Simulation summary

Formula; Symmetry; Theory; Formation energy from the elements [eV/atom]
HgMoO4 (mercury(II) molybdate); P2/c, monoclinic; DFT-LDA; -1.75